Simulation summary

scandium bismuth selenide (ScBiSe) in I4/mmm, No. 139 by PBEsol -> K_0 68 GPa
Ge4S7O in Cm, No. 8 by r2SCAN+rVV10 -> harmonic average of the effective mass of holes over crystal directions 0.513 m_0, highest Γ-point phonon frequency of the simulation cell 476.7 cm-1
cesium indium bromide (CsInBr3) in Imm2, No. 44 by r2SCAN -> E_f -1.5 eV/atom
sodium thallium cadmium sulfide (NaTlCdS2) in C2/m, No. 12 by HSE06 -> theoretical band gap E_g 1.9 eV
NaH2N in P-42_1m, No. 113 by HSE06+D3 -> lowest optical phonon frequency at Γ (imaginary shown as negative) 137.6 cm-1
CdLi2GeSe2Te2 in Fmm2, No. 42, +2% biaxial strain in the (010) plane by HSE06 -> a-axis length 8.566 angstrom, unit-cell edge length b 8.627 angstrom, ρ 4.456 g cm⁻³, mean distance to the closest neighbouring atom 2.531 angstrom, shortest Cd nearest-neighbour distance 2.770 angstrom, maximum distance from Cd to its first-shell neighbors 2.821 angstrom
ordered Mg0.25Cd0.75S0.5Te0.5 in Pm, No. 6 by HISS+SOC -> theoretical direct gap E_g,dir 1.725 eV, harmonic average of the effective mass of holes over crystal directions 0.362 m_0
scandium antimonide (ScSb) in P6_3/mmc, No. 194 by HSE06 -> electronic density of states near the Fermi level (within about 0.2 eV) 0.145 states/eV per atom
In3GaAl2As6 in P3m1 by SCAN0 -> theoretical direct gap E_g,dir 1.643 eV
ordered GaTeBr0.5I0.5 in Cm, No. 8 by LDA -> lowest optical phonon frequency at Γ (imaginary shown as negative) 29.72 cm-1
Pd2P4SO11 in P2 by MACE-MPA-0 (machine-learned potential) -> volume per atom 16 A^3/atom
zinc gallium aluminum selenide (Zn3GaAlSe6) in R3m, No. 160 by HSE06 -> E_f -0.8 eV/atom
2H-WSe2 in P6_3/mmc, No. 194, +2.25% biaxial strain in the (0001) plane, other dimensions held by GFN1-xTB (tight binding) -> theoretical band gap E_g 1.4 eV [lab value: WSe2 (P63/mmc): band gap = 1.2 eV (n-type)]
tin hafnium oxide (SnHfO3) in R3m, No. 160, -4.5% biaxial strain in the (0001) plane, other dimensions held by r2SCAN -> ΔE vs. the undeformed cell 75.63 meV/atom, average of the two in-plane principal stresses (tension taken as positive) -20.53 GPa
nickel tungsten telluride (NiWTe) in P3m1, No. 156 by rVV10 (remark: doubtful) -> transverse sound velocity v_t of the polycrystalline aggregate 1.442 km s⁻¹, elastic Debye temperature θ_D 184.6 K
Ti2Pt2GeSi in R3m, -1% biaxial strain in the (0001) plane by DSH+SOC -> theoretical direct gap E_g,dir 1.907 eV
intermetallic Pt2PdZn4 in I4/mmm, No. 139 by optB86b-vdW -> theoretical band gap E_g 0.0 eV
ordered Sr3Si0.5Ge0.5O in Imm2, No. 44, at 1.5 GPa by HSE06 -> theoretical direct gap E_g,dir 0.564 eV
hafnium niobium arsenide (Hf2NbAs) in P4/mmm, No. 123 by HSE06 -> C13 77.14 GPa, C33 256.5 GPa, C44 83.27 GPa, Poisson's ratio (Voigt–Reuss–Hill average) 0.254, v_L (polycrystal) 4.724 km s⁻¹, transverse sound velocity v_t of the polycrystalline aggregate 2.715 km s⁻¹
scandium indium sulfide (ScInS2) in R3m, No. 160 by PBEsol -> volume per atom 22 A^3/atom
intermetallic ScPdCu2Ni2 in Imm2, No. 44 by AM05 -> E_f -0.4 eV/atom
GeSb3 in R-3m, No. 166 by SOGGA (remark: doubtful: it relaxed to a cell whose proportions differ from the given one's by over 8%) -> E_f 0.1 eV/atom
Ga2BP3 in Cmc2_1, No. 36, +1.5% uniaxial strain along [010], other dimensions held by HSE06 -> theoretical direct gap E_g,dir 2.106 eV
indium gallium aluminum antimonide (InGa2Al3Sb6) in P3m1, No. 156, +2% biaxial strain in the (11-20) plane by PET-MAD-S 1.6+D3(BJ) (machine-learned potential) -> volume per atom 31 A^3/atom